Simulation summary

reaction NiCp(NO)* → Ni(NO)* + (Cp)* on Al/Ni-terminated NiAl(110) precovered with 12.8 Al per nm², cell cross-section 0.94 nm^2; harmonic transition-state theory on RPBE//rev-vdW-DF2 (remark: the surface itself rearranges; may be too fast, as any rise to the separated fragments isn't counted); log10 of the forward rate constant in s⁻¹ (200 °C): 13.0; log10 of the forward rate constant in s⁻¹ (300 °C): 13.0; log10 of the forward rate constant in s⁻¹ (400 °C): 13.0; log10 of the reaction probability per collision from the gas (300 °C): 0.0
adsorbed COOH on Ru(10-15) bearing 1.2 preadsorbed 2,3-dimethylbutadiene (dmbd) molecules per nm², 1.69 nm² cell, dmbd: 2,3-dimethylbutadiene; optB88-vdW//rev-vdW-DF2 (remark: the same calculation in rev-vdW-DF2 missed its lab check on clean surfaces; the clean surface's cell may differ in width); change in adsorption energy from the clean surface (positive if weaker): -0.08 eV
a single Mn adatom at an A step (with a square microfacet) of Ni(111); transition-state theory on RPBE (remark: the same calculation in r2SCAN+rVV10 missed its lab check on barriers); rate per path of descending the step by a hop (25 °C): 4900 s⁻¹; rate per path of descending the step by a hop (100 °C): 260000 s⁻¹; rate per path of descending the step by a hop (250 °C): 2.3e+07 s⁻¹; rate per path of descending the step by a hop (400 °C): 2.8e+08 s⁻¹
aqueous oxidation of the Si-H bond of SiH(GeH$_{3}$)$_{2}$-H (a SiGe cluster model) by H$_{2}$O$_{2}$ with F⁻, microsolvated by 3 additional waters, 1 M etchant with its components preassociated, oxidation via a stepwise route; LC-ωPBE-D3(BJ)/SMD//B3LYP-D4 (remark: this method missed its lab check); Gibbs energy barrier at 25 °C (largest rise from the reactants or any minimum reached first): 154.4 kJ/mol; log10 of the Eyring rate per bond in s⁻¹ (25 °C, 1 mol/L of preassociated etchant): -14.3
a-InGaZnO (In:Ga:Zn = 1:1:4), O atom (bonded to 2 In and 2 Zn; 3.98 Å from the defect) at interstitial H (charge -1; as H on metal; nearest metals Zn at 1.8 Å, Ga at 1.8 Å, Zn at 2.2 Å, Zn at 2.5 Å and Zn at 2.7 Å); HSE06 on r2SCAN geometries (remark: such values missed their lab check; a learned potential made the glass; usually not the lowest form at this charge); quadrupole coupling C_Q of ¹⁷O: 2.51 MHz
α-cristobalite SiO2(101) with 4.9 single silanols per nm², etch step (*NH)3SiF + HF(g) + HF(g) → (*NH)2SiF2 + *NH2 + HF(g) (HF breaking the Si-N back bond, with a second HF as the proton's relay; NH in place of three of the site's O neighbours), 1.63 nm² cell; ωB97M-V//r2SCAN+rVV10 with a CCSD(T) cluster correction (remark: not checked against measurements; a better way to the gas may need less); desorption energy of the gaseous product: 0.45 eV
gaseous ZnMe(OH), name: hydroxo(methyl)zinc; binary-encounter-Bethe (BEB) theory on G0W0 levels//ωB97X-D3(BJ) (remark: not checked against measurements); electron energy at the peak of the ionization cross section: 92 eV
the aqueous cleavage of the Zr-O bond of Zr(OH)2F-OZr(OH)3 (a cluster model of ZrO2) by H3PO4, 3 further explicit waters, etchant at 1 mol/L, a path on which the metal first binds the new group; LC-ωPBE-D3(BJ)/SMD//B3LYP-D4 (remark: this method missed its lab check; includes the metal's uptake of water; the metal may hold too few waters; forms with a further bridge, which can be much lower, were left out); Gibbs energy of the product complex relative to the separated reactants (25 °C): -116.7 kJ/mol
AlN [P6$_{3}$mc, #186], ordered alloy with C on 1 of 8 Al sites, Al$_{7}$CN$_{8}$ on the wurtzite lattice, uncharged Cm cell, tensile loading in the [0001] direction, other stresses held at zero; DFT-r2SCAN (remark: the cell distorts with no load, and only one orientation of that was followed); strain energy (at 1% tensile strain): 1.0 meV/atom; strain energy (at 2.5% tensile strain): 6.2 meV/atom; strain energy (at 5% tensile strain): 25.1 meV/atom; strain energy (at 7.5% tensile strain): 56.2 meV/atom; strain energy (at 10% tensile strain): 97.9 meV/atom; strain energy (at 12.5% tensile strain): 146.2 meV/atom
hydrogen interstitial defect in a-Sn-Zn-O, Sn/Zn = 1/2, H attached to Zn (1.73 Å) and a second Zn (1.73 Å), 2.40 Å from the closest O, charge state q = 0; DFT-r2SCAN (remark: a learned potential made the glass); Bader charge of H: -0.21 e
the aqueous cleavage of the Si-N bond of Si(OH)3-NH2 (a cluster model of silicon nitride) by HF2⁻, no further explicit waters, etchant at 1 mol/L, an alternative to the lowest path found, associative path; ωB97M-V/SMD//B3LYP-D4 (remark: this method missed its lab check; with so few waters the barrier may be far off; ωB97M-V's Si-N barriers are far below those from measured etch rates); Gibbs energy barrier at 25 °C (largest rise from the reactants or any minimum reached first): 55.6 kJ/mol
a-InGaZnO (In:Ga:Zn = 2:3:1), metal with the most spin at an O vacancy holding one H (charge 0; with one electron trapped on metals); LAK on r2SCAN geometries (remark: not checked against measurements; a learned potential made the glass; the isotropic part lacks core polarization; such forms are almost never the stable ones; some sites may ionize in a larger cell; some sites have a separate and much higher structure than the next lower charge's); isotropic ⁶⁹Ga hyperfine coupling (mean over 13 sites where that is Ga): 2194 MHz; isotropic ⁶⁹Ga hyperfine coupling (lowest of 13 sites where that is Ga): 927 MHz; isotropic ⁶⁹Ga hyperfine coupling (highest of 13 sites where that is Ga): 3603 MHz; scatter (1σ) of the isotropic ⁶⁹Ga hyperfine coupling (over 13 sites where that is Ga): 975 MHz